Formula, Symmetry, System, Theory, Remark, Result
reaction Ir(acac)3(g) + 45/4 O2(g) → Ir(s) + 9 CO2(g) + 6 CO(g) + 6 H2(g) + 9/2 H2O(g), -, acac: acetylacetonate, ωB97M(2) with measured sublimation enthalpies, the same calculation in ωB97M-V missed its lab check, ΔHr at 298 K -42.21 eV
CHNH* dissociation into CH* and NH* on the Al/Rh-terminated RhAl(110) surface, -, -, RPBE//rev-vdW-DF2, not checked against measurements, ΔEr (each adsorbed species calculated separately) 0.38 eV
rutile MgF2, "P42/mnm, #136", As_{Mg} center, HSE06, the host's gap may be too narrow, (2−/3−) triple acceptor level above the valence band 8.70 eV; (2−/3−) triple acceptor level below the conduction band 0.77 eV
gas-phase reaction Si(CH3)3(N(CH3)2) + SiH3NHSiH3 → Si(CH3)3(N(SiH3)2) + HN(CH3)2, -, second reactant: a molecular model of an imide bridge; surface modeled: silicon nitride, transition-state theory with Eckart tunneling on PW6B95-D3(BJ)//ωB97X-D3(BJ), not checked against measurements, log10 of the high-pressure-limit rate constant (cm³ molecule⁻¹ s⁻¹) at 100 °C -31.3; log10 of the high-pressure-limit rate constant (cm³ molecule⁻¹ s⁻¹) at 200 °C -28.3; log10 of the high-pressure-limit rate constant (cm³ molecule⁻¹ s⁻¹) at 300 °C -26.3; log10 of the high-pressure-limit rate constant (cm³ molecule⁻¹ s⁻¹) at 400 °C -24.8
wurtzite Al0.67Sc0.33N with Si on 8.33% of the cation sites and C on 8.33% of the anion sites, -, "stress-free, one quasi-random Al28Sc16Si4C4N44 cell, single domain", HSE06, not checked against measurements, "e33 piezoelectric coefficient 2.80 C m⁻²; e31 piezoelectric coefficient -0.78 C m⁻²; e15 piezoelectric coefficient -0.21 C m⁻²; e31,f piezoelectric coefficient of a substrate-clamped film -2.54 C m⁻²"
a single Mo adatom on two layers of pseudomorphic Ta on Mo(110), -, -, transition-state theory on r²SCAN+rVV10, not checked against measurements; the added element's arrangement is assumed, site-to-site jump frequency per path along the easiest direction at 25 °C 50000 s⁻¹; site-to-site jump frequency per path along the easiest direction at 100 °C 1.8e+06 s⁻¹; site-to-site jump frequency per path along the easiest direction at 250 °C 1e+08 s⁻¹; site-to-site jump frequency per path along the easiest direction at 400 °C 9.7e+08 s⁻¹
isolated neutral Ca–Cd diatomic system, -, "lowest state identified, spin-unrestricted SCF", scalar-relativistic r²SCAN, -, excess of α over β electrons at an interatomic distance of 2 Å 2; excess of α over β electrons at an interatomic distance of 2.2 Å 2; excess of α over β electrons at an interatomic distance of 2.4 Å 2; excess of α over β electrons at an interatomic distance of 2.6 Å 0.00; excess of α over β electrons at an interatomic distance of 2.8 Å 0.00; excess of α over β electrons at an interatomic distance of 3 Å 0.00
HF2⁻-induced rupture of the Si–C bond of Si(OH)3-CH2SiH3 (a molecular model of SiC or SiCO) in aqueous media, -, "no further explicit waters, etchant at 1 mol/L, associative path", ωB97M-V/SMD//B3LYP-D4, "this method missed its lab check; the change with temperature is unreliable; B3LYP-D4 and ωB97M-V disagree, so the saddle may be misplaced; with so few waters the separated reactants lie too high, so the etchant seems too reactive", Gibbs energy of activation at 80 °C taken as the largest increase from the reactants or any preceding minimum 125.6 kJ mol⁻¹; common logarithm of the transition-state theory (TST) rate per bond per second in 1 molar etchant at 80 °C -5.7
H2O adsorbed on bare 4H-SiC(11-20), -, "coverage 0.93 × 10¹⁴ cm⁻², molecular state", RPBE-D3//r²SCAN+rVV10, "the same calculation in r2SCAN+rVV10 missed its lab check; the search probably missed a loosely bound state; at best metastable, as a reacted form is lower in r2SCAN+rVV10", binding energy to the surface (negative if bound) 2.03 eV
wurtzite AlN with Zn on 8.33% of the cation sites and Zr on 8.33% of the cation sites, -, "(0001) film at +2% biaxial strain, one quasi-random Al40Zn4Zr4N48 cell", r2SCAN, not checked against measurements, "κ⊥ (static, perpendicular to c, fixed strain) 9.25; static relative permittivity εr along c at constant strain 12.39"
Ca1 Pd1 Si1, "P21/c, #14", "geometry optimized at the r²SCAN level, axis convention b < a < c", LAK + Boltzmann transport with a constant relaxation time, the same calculation in r2SCAN missed its lab check on Hall coefficients for a constant mean free path; a component's sign depends on the scattering that is assumed, "ordinary Hall effect (OHE) coefficient averaged over orientations at 295 K (weak field, negative for electrons) 8.05 ×10⁻¹⁰ m³/C"
gaseous P(O)H⁻, -, "doublet, anion of: hydridooxophosphorus", ωB97X-D3(BJ), -, q_Hirshfeld(P) -0.34 e; q_Hirshfeld(O) -0.54 e; q_Hirshfeld(H) -0.12 e; spin population (Hirshfeld) of the phosphorus atom 0.70; spin population (Hirshfeld) of the oxygen atom 0.26; spin population (Hirshfeld) of the hydrogen atom 0.04
bare monoclinic HfO2(001), -, "surface O atom (bonded to H and 2 Hf; donating an H bond to S; 0.1 Å above the adsorbate-free surface's top heavy atom) beside reacted H2S (split into SH (on Hf) and H (on O)), coverage 0.95 per nm²", r²SCAN+rVV10, "the surface is metastable, as it has a lower form; other products may be lower", O–H bond length 0.97 Å; d_min(O–Hf) 2.07 Å; maximum O–Hf bond length 2.17 Å; donated H-bond length (H···S) 2.47 Å
isolated neutral Y–Ba diatomic system, -, "lowest state identified, spin-unrestricted SCF", scalar-relativistic r²SCAN, -, expectation value of the total spin-squared operator S² at r = 2.4 Å 3.78; expectation value of the total spin-squared operator S² at r = 2.6 Å 3.84; expectation value of the total spin-squared operator S² at r = 2.8 Å 3.92
the gas-phase dissociation AlCl2(NC4H8) → AlCl2 + NC4H8, -, ligand: pyrrolidino, CCSD(T)//ωB97X-D3(BJ), not checked against measurements, bond dissociation energy D_0 4.05 eV
unsupported 8-cation-layer Hf0.5Zr0.5O2 (112) slab cleaved from the tetragonal P42/nmc phase, -, "clean slab, Hf and Zr on alternating planes, indexed to a 3.6 × 3.6 × 5.2 Å bulk cell", one-shot HSE06 on r²SCAN+rVV10 orbitals and geometries, "not checked against measurements; the film left that phase as it relaxed, and what it became depends on the search", "surface excess energy per unit area relative to the parent crystal, averaged over both sides 1.391 J m-2; energy above the bulk monoclinic (P21/c) polymorph 523.8 meV per cation"